Within DFT-PBE, a (110) slab of PtAl in P4/mmm (13.7 Å film) is found to have an electronic DOS in a window of about ±0.2 eV centered on the Fermi energy of 0.334 states/eV per atom. A (100) slab of CuNbO₃ in C2/m (7.6 Å film) was studied in DFT-PBE, where its CBM depth below vacuum equals 4.28 eV. A (11-20) film of CdS (about 8 Å thick, with Se for the outermost S) was studied in HSE03, where its CBM depth below vacuum equals 3.85 eV. Within MACE-MPA-0 (machine-learned potential), TiSnO₄ in P6₃mc is found to have a mean atomic volume of 27.4 Å^3/atom. A neutral Li vacancy in NaLiSc2Te4 in P4/mmm (32-atom cell, from the pure elements) was studied in DFT-PBE, where its formation enthalpy equals 2.24 eV. orthorhombic MgSiN₂ was studied in PET-OMat-S+D3(BJ) (machine-learned potential), where its mean atomic volume equals 10.6 Å^3/atom. Within PBE+D3(BJ), neutral V(Ta) (8-fold site) in Ta₂Se in P4/nmm (24-atom cell, Ta-rich) is found to have a formation enthalpy of 1.24 eV. Within r2SCAN+D3(BJ), neutral V(Se) (site 2 of 2) in InGa₃Se₂S₂ in P3m1 (32-atom cell, from the pure elements) is found to have a formation enthalpy of 3.30 eV. The (010) surface of CdV2O6 in C2/m (5.4 Å film) was studied in DFT (r2SCAN), where its CBM depth below vacuum equals 4.92 eV. Within r2SCAN+D3(BJ), a nanosheet of WMoS₂Te₂ in Cm (1 layer) is found to have a cleavage energy of 0.40 J m⁻². A (010) slab of TiGeO₄ in Cmmm (12.9 Å film) was studied in DFT-PBEsol, where its E_surf equals 0.93 J m⁻². Within DFT-PBEsol, Ru2PSb in Pmn21 is found to have an electronic DOS in a window of about ±0.4 eV centered on the Fermi energy of 0.591 states/eV per atom. A neutral O interstitial in SnGe in R-3m (28-atom cell) was studied in DFT-PBE, where its largest host-atom relaxation distance equals 0.490 angstrom. A neutral Ti-on-V antisite in TiVCo2Si2 in Pmn21 (24-atom cell) was studied in optB86b-vdW, where its electronic DOS in a window of about ±0.4 eV centered on the Fermi energy equals 0.796 states/eV per atom. Within MACE-MPA-0 (machine-learned potential), CaCoNiAs₂ in I4̄m2 is found to have a B_0 of 73 GPa. ZnTiO₃ in C2/m was studied in PW91 (remark: doubtful), where its hole eff. mass (directional harmonic avg.) equals 0.817 mₑ.